First-principles data

Formula	Space group	Case	Functional	Result	measured
Pb4CdSe2Te3	Cm, monoclinic	-	PET-OMat-S (machine-learned potential)	heat of formation -0.43 eV per atom	-
Ni5O8	R-3m, rhombohedral	-	DFT-HSE06	largest single-site spin moment (m_max) 1.773 μB	-
ordered Ta0.8Nb0.2C	-	thin film exposing the (001) face, about 9 Å thick	DFT-r2SCAN	work function Φ 3.41 eV	-
Fe3Pt	P63/mmc, hexagonal	-	DFT-PBEsol	DOS within ~0.4 eV of E_F 1.292 states/eV per atom; spin polarization ratio near the Fermi energy -26.58 %; largest single-site spin moment (m_max) 2.620 μB	Fe3Pt (Cu3Au type, Pm-3m): ordered moment = 2.7 μB (for Fe, 4.2 K, atomically ordered)